crystal, space group, system, theory, remark, result, experiment
Sr3CaTi4O12, "Im-3m, #229", -, DFT-HSE06, -, calculated band gap 3.38 eV, -
V4FeGa, "C2/m, #12", -, DFT-r2SCAN, -, density 6.82 g/cm³; energy above competing phases 108 meV/atom; cohesive energy 4.48 eV/atom; states at Fermi level 0.57 per eV per atom, -
CuV6O15, "P1, #1", -, r²SCAN+U, -, bulk modulus 89 GPa, -
orthorhombic antimony trioxide, "Pccn, #56", -, r²SCANh, -, magnetic moment 0.00 μB/atom, -
Y4In2N, "I4/mmm, #139", temperature: 300, Boltzmann equation in r²SCAN, "without scattering by electrons; metallic, and in good metals electrons carry most of the heat; the lattice part leaves out scattering by electrons, so may be too high", mean lattice thermal conductivity at 300 K by the Boltzmann equation in r2SCAN 3.47 W/(m K); lattice thermal conductivity in r2SCAN at 300 K in the worst direction 1.26 W/(m K); ratio of the lattice thermal conductivity in r2SCAN at 300 K in the best direction to that in the worst 3.64, -
Hf2CuSi2(111) surface, "P4/mbm, #127", -, DFT-r2SCAN, -, surface energy 1.95 J/m2, -
ZrSe2S(001) surface, "P21/m, #11", -, r²SCAN+rVV10, -, ionization potential 5.90 eV, -
Sn4Te3S, Pmn21, -, r²SCAN+rVV10, -, volume 30.9 Å³/atom, -
Y8ThN6, "R-3, #148", -, DFT-r2SCAN, -, phonon-limited resistivity at 300 K along the best direction in r2SCAN 23.45 μΩ cm, -
Cd2TeSe, "P-4m2, #115", -, DD-r²SCANH with spin-orbit coupling, -, excess of the least direct gap over the band gap by DD-r2SCANH 0.00 eV, -
InAsSe, P-1, -, DFT-HSE06, -, calculated band gap 0.00 eV, -
MgNi4O8, "R-3m, #166", temperature: 300, "Boltzmann equation in PET-OMat, on a structure that the potential relaxed and DFT didn't", -, "mean width of the phonons, as a share of their frequency, at 300 K by the Boltzmann equation in a learned potential 0.80 %; share of the lattice thermal conductivity that is tunnelling between modes at 300 K by the Boltzmann equation in a learned potential 2.00 %; share of the heat-carrying phonons' scattering that is by four-phonon collisions at 300 K by the Boltzmann equation in a learned potential 2.0 %; free path beyond which half of the heat is carried at 300 K by the Boltzmann equation in a learned potential 43.1 nm", -
RbPbAsO4, Pnma, -, r²SCAN+rVV10, -, formation energy -1.68 eV/atom, -
zinc cyanamide, "I-42d, #122", -, DFT-HSE06, -, calculated least direct gap 5.30 eV, -
ZrGe2, Cmcm, (021) surface, DFT-r2SCAN, -, work function 4.67 eV, -
Hf3SnO8, "Immm, #71", -, the Bethe-Salpeter equation (on r²SCAN's bands), -, binding energy of the lowest singlet exciton by the Bethe-Salpeter equation 0.380 eV; separation of the lowest singlet from the first that isn't dark 279 meV; height of the lowest singlet exciton above the lowest triplet 23.3 meV, -
ScAsS, "Pnma, #62", -, DFT-HSE06, -, calculated least direct gap 0.74 eV, -
Na5NbO5, "C2/c, #15", -, DFT-r2SCAN, -, shear modulus 31 GPa; Young's modulus 80 GPa, -
ZnAl2GeN4, "Pmn21, #31", temperature: 300, DFT-r2SCAN, -, lattice thermal conductivity along c at 300 K by the Boltzmann equation in r2SCAN 74.42 W/(m K), -
In2V2O7, "C2/m, #12", -, r²SCAN+U, without scattering by spins, lattice thermal conductivity along a at 300 K by the Boltzmann equation in r2SCAN+U 4.54 W/(m K); lattice thermal conductivity along b at 300 K by the Boltzmann equation in r2SCAN+U 4.35 W/(m K); lattice thermal conductivity along c at 300 K by the Boltzmann equation in r2SCAN+U 4.63 W/(m K); lattice thermal conductivity in its best direction at 300 K by the Boltzmann equation in r2SCAN+U 4.71 W/(m K); mean lattice thermal conductivity with one isotope of each element at 300 K by the Boltzmann equation in r2SCAN+U 4.49 W/(m K), -
YInTe2, "R-3m, #166", -, DFT-r2SCAN, the doped crystal may be unstable, electron-phonon coupling λ with 0.1 holes per atom in r2SCAN 0.56; logarithmic mean energy of the phonons that couple with 0.1 holes per atom in r2SCAN 6.8 meV; superconducting temperature by anisotropic theory with 0.1 holes per atom in r2SCAN 1.4 K; superconducting temperature with 0.1 holes per atom in r2SCAN 1.3 K, -
cubic hafnium(IV) nitride, "I-43d, #220", -, HSE06 with spin-orbit coupling, -, calculated band gap 1.83 eV, band gap = 1.8 eV (cubic (c-Hf3N4))
Li2SrZn2Si2(01-15) surface, "R-3m, #166", -, DFT-r2SCAN, -, surface energy 0.70 J/m2, -
CuPt2S4, P2/m, -, HSE06+D3, -, calculated band gap 1.00 eV, -
Na7Cd5, "C2/m, #12", -, r²SCAN+rVV10, -, formation energy -0.04 eV/atom, -
Ba2ZnSi2O7, C2/c, -, r²SCAN+U, -, calculated band gap 4.77 eV, -
YFeTeO6, "P-31c, #163", "temperature: 300, mass of: Y, mass: 138.9", "Boltzmann equation in PET-OMat, on a structure that the potential relaxed and DFT didn't, with Y's mass set to 138.9", -, "share of the lattice thermal conductivity that is tunnelling between modes at 300 K by the Boltzmann equation in a learned potential, with one element's mass changed 3.37 %; share of the heat-carrying phonons' scattering that is by four-phonon collisions at 300 K by the Boltzmann equation in a learned potential, with one element's mass changed 3.5 %; free path beyond which half of the heat is carried at 300 K by the Boltzmann equation in a learned potential, with one element's mass changed 41.5 nm; lattice thermal conductivity along a at 300 K by the Boltzmann equation in a learned potential, with one element's mass changed 7.81 W/(m K); lattice thermal conductivity along b at 300 K by the Boltzmann equation in a learned potential, with one element's mass changed 7.81 W/(m K); lattice thermal conductivity along c at 300 K by the Boltzmann equation in a learned potential, with one element's mass changed 7.24 W/(m K)", -
ZrNbSi, "I4/mmm, #139", -, DFT-r2SCAN, -, shear modulus 65 GPa; Young's modulus 171 GPa, -
Hg4TeSe3(11-23) surface, "R3m, #160", -, r²SCAN+rVV10, -, surface energy 0.31 J/m2, -
CdAlSbS, "R3m, #160", -, HSE06+D3, -, calculated band gap 1.10 eV, -
TlY3O6, "R-3, #148", -, DFT-r2SCAN, -, volume 15.0 Å³/atom, -
aluminum monotelluride, "P63/mmc, #194", -, DFT-HSE06, -, formation energy -0.51 eV/atom, -